Formula  Space group  Case  Functional  Volume [Å³ per atom]
Pt2NiAgCo8  P2/m  -2% uniaxial strain along [010]  PET-OMat-S (machine-learned potential)  12